Calculated properties

Formula & Symmetry & System & Theory & Remark & Result \\
\hline
wurtzite gallium nitride & - & Pt$_{\mathrm{i}}$, charge +1, spin 1/2, about C1 symmetry, nucleus: Ga with 4 N at 1.90 to 1.95 Å, 3.6 Å from the atom with the most spin & PBEsol on HSE06 geometries & - & quadrupole coupling eQVzz/h of ⁶⁹Ga -8.38 MHz; net spin on the atom (in its Voronoi cell) 0.005 electrons \\
beta-gallium(III) oxide & C2/m & (Li$_{\mathrm{Ga}}$–Li$_{\mathrm{i}}$) defect complex, charge 0, spin 1/2, on the Ga site with 4 O at a mean 1.84 Å, about C1 symmetry, nucleus: Ga with 4 O at 1.82 to 1.87 Å, 3.26 Å from the atom with the most spin & DD-PBE0 on HSE06 geometries & a lower, rearranged state exists; the sign means little, as η is near 1 & quadrupole coupling eQVzz/h of ⁶⁹Ga 16.1 MHz \\